Calculated properties

- gaseous HfF4(SMe2), name: (dimethyl sulfide)tetrafluorohafnium: binary-encounter-Bethe (BEB) theory on G0W0 levels//ωB97X-D3(BJ) (remark: not checked against measurements) maximum total electron ionization cross section σ_max 17.5 Å², electron energy at the peak of the ionisation cross section 92 eV
- gaseous Mg(NMe2)(OH), name: (dimethylamido)(hydroxo)magnesium: binary-encounter-Bethe (BEB) theory on G0W0 levels//ωB97X-D3(BJ) (remark: this method missed its lab check) maximum total electron ionization cross section σ_max 13.8 Å²
- gaseous SnCl(OMe), name: chloro(methoxo)tin: binary-encounter-Bethe (BEB) theory on G0W0 levels//ωB97X-D3(BJ) (remark: this method missed its lab check) maximum total electron ionization cross section σ_max 12.5 Å²
- gaseous ZnCl2(py), name: dichloro(pyridine)zinc: binary-encounter-Bethe (BEB) theory on G0W0 levels//ωB97X-D3(BJ) (remark: this method missed its lab check) maximum total electron ionization cross section σ_max 21.9 Å²
- gaseous BPhCl2, name: dichloro(phenyl)borane: binary-encounter-Bethe (BEB) theory on G0W0 levels//ωB97X-D3(BJ) (remark: this method missed its lab check) maximum total electron ionization cross section σ_max 22.1 Å²
- gaseous CF3CO, name: trifluoroacetyl radical: binary-encounter-Bethe (BEB) theory on G0W0 levels//ωB97X-D3(BJ) (remark: this method missed its lab check) maximum total electron ionization cross section σ_max 7.73 Å²
- gaseous Ti(C5Me5)H3, name: trihydrido(pentamethylcyclopentadienyl)titanium: binary-encounter-Bethe (BEB) theory on Hartree-Fock orbitals with an ωB97M-V threshold (remark: not checked against measurements) maximum total electron ionization cross section σ_max 27.9 Å², electron energy at the peak of the ionisation cross section 74 eV
- gaseous SnCl3(NCO), name: trichloro(isocyanato)tin: binary-encounter-Bethe (BEB) theory on Hartree-Fock orbitals with an ωB97M-V threshold (remark: this method missed its lab check) maximum total electron ionization cross section σ_max 15.2 Å²
- gaseous Sn(NH2)4, name: tetraamidotin: binary-encounter-Bethe (BEB) theory on G0W0 levels//ωB97X-D3(BJ) (remark: this method missed its lab check) maximum total electron ionization cross section σ_max 15.3 Å²
- gaseous ZnMe2(NCMe), name: (acetonitrile)dimethylzinc: binary-encounter-Bethe (BEB) theory on Hartree-Fock orbitals with an ωB97M-V threshold (remark: this method missed its lab check) maximum total electron ionization cross section σ_max 15.2 Å²
- gaseous GaFCl2, name: dichlorofluorogallium: binary-encounter-Bethe (BEB) theory on G0W0 levels//ωB97X-D3(BJ) (remark: this method missed its lab check) maximum total electron ionization cross section σ_max 9.75 Å²
- gaseous GaMeI2, name: diiodo(methyl)gallium: binary-encounter-Bethe (BEB) theory on Hartree-Fock orbitals with an ωB97M-V threshold (remark: this method missed its lab check) maximum total electron ionization cross section σ_max 16.0 Å²
- gaseous InMe2Ph, name: dimethyl(phenyl)indium: binary-encounter-Bethe (BEB) theory on Hartree-Fock orbitals with an ωB97M-V threshold (remark: this method missed its lab check) maximum total electron ionization cross section σ_max 22.7 Å²
- gaseous Zr(OtBu)2, name: bis(tert-butoxo)zirconium: binary-encounter-Bethe (BEB) theory on G0W0 levels//ωB97X-D3(BJ) (remark: not checked against measurements; spin-contaminated) maximum total electron ionization cross section σ_max 33.1 Å², electron energy at the peak of the ionisation cross section 72 eV
- gaseous MnCp(CO)2(NH3), name: amminedicarbonyl(cyclopentadienyl)manganese: binary-encounter-Bethe (BEB) theory on Hartree-Fock orbitals with an ωB97M-V threshold (remark: not checked against measurements) maximum total electron ionization cross section σ_max 22.7 Å², electron energy at the peak of the ionisation cross section 86 eV
- gaseous GeCl2(NEt2), name: dichloro(diethylamido)germanium: binary-encounter-Bethe (BEB) theory on Hartree-Fock orbitals with an ωB97M-V threshold (remark: this method missed its lab check; its ionization threshold is unsure) maximum total electron ionization cross section σ_max 21.4 Å²